When Ba2SnGe2 (space group Cmmm) is calculated with r2SCAN, the Re(ε) at 633 nm is 2.1 and the imaginary part of the dielectric function at 633 nm is 12. When BaAu2Zn (space group Pnma) is calculated with r2SCAN, the Re(ε) at 633 nm is -3.5 and the imaginary part of the dielectric function at 633 nm is 16. When Zr2PdBe2 (space group P4/mbm) is calculated with r2SCAN, the Re(ε) at 633 nm is -2.6 and the imaginary part of the dielectric function at 633 nm is 25. We ran r2SCAN on TiAgAl (space group Cmcm) and found that its Re(ε) at 633 nm is 1.8 and its imaginary part of the dielectric function at 633 nm is 25.